First-principles data

MnCr2S4 (space group Fd-3m), neutral Cr vacancy, 28-atom cell, from the pure elements by PET-OMat-S (machine-learned potential) => formation energy 2.73 eV
monoclinic NbW₂MoSi₈ (space group P2/m), neutral W vacancy defect (site 1 of 2), 24-atom host supercell, chemical potentials taken from the elemental phases by LDA => formation energy 3.70 eV
trigonal Ga₃AlAs₂Bi₂ (space group P3m1), neutral antisite Al on the Ga sublattice (site 2 of 3), 32-atom host supercell, chemical potentials taken from the elemental phases by LDA (remark: doubtful: it includes the strain energy of another functional's geometry) => formation energy -0.23 eV
A15 Ti₃Hg (space group Pm-3n), neutral Ti vacancy defect, 32-atom host supercell, Ti-rich regime by r2SCAN (remark: doubtful: it includes the strain energy of another functional's geometry) => formation energy 2.57 eV
monoclinic Hf₃ZrO₈ (space group P2/m), neutral Hf vacancy defect (site 2 of 2), 24-atom host supercell, chemical potentials taken from the elemental phases by PBEsol => formation energy 17.71 eV
SnSb2S2Te2, neutral Sb vacancy (next to 3 S and 3 Te) in a sheet, under -0.5% of biaxial strain in its plane, 28-atom cell, from the pure elements by PBEsol => formation energy 1.02 eV
Pb5S4Se (space group C2/m), neutral Pb vacancy (next to 4 S and 2 Se), 30-atom cell, from the pure elements by PET-OMat-S (machine-learned potential) => formation energy 1.86 eV
hexagonal TiAs (space group P6₃/mmc), neutral Ti vacancy defect, 32-atom host supercell, As-rich regime by PBEsol => formation energy 0.62 eV
rhombohedral Mg₂GeSiO₆ (space group R3), neutral O vacancy defect (site 1 of 2), 40-atom host supercell, chemical potentials taken from the elemental phases by PBE => formation energy 5.73 eV
cubic TiC, neutral C vacancy defect, 32-atom host supercell, Ti-rich regime by PBE => formation energy -1.02 eV
InAlP2 (space group P-4m2), neutral In-on-Al antisite, 32-atom cell, from the pure elements by PBE (remark: doubtful: it includes the strain energy of another functional's geometry) => formation energy 0.95 eV
In2GaAl3N6 (space group P3m1), neutral In vacancy (site 2 of 2), 36-atom cell, from the pure elements by SevenNet-0 (machine-learned potential) => formation energy 5.28 eV
monoclinic ZrWAl₆ (space group C2/m), neutral H at an interstitial site, +1% biaxial strain in the (001) plane ({101} in the parent tetragonal cell), 24-atom supercell, referenced to the pure elements by MACE-MPA-0 (machine-learned potential) => formation energy 0.28 eV
monoclinic TaW₂Si₆ (space group C2/m), neutral W vacancy defect, 27-atom host supercell, chemical potentials taken from the elemental phases by AM05 (remark: doubtful: it includes the strain energy of another functional's geometry) => formation energy 3.91 eV
FeB-type HfSi (space group Pnma), neutral Si vacancy defect, 32-atom host supercell, Hf-rich regime by r2SCAN => formation energy 0.97 eV
monoclinic WMoS₄ (space group Pm), neutral S vacancy defect (site 2 of 4), 36-atom host supercell, chemical potentials taken from the elemental phases by MACE-MPA-0+D3(BJ) (machine-learned potential) => formation energy 3.29 eV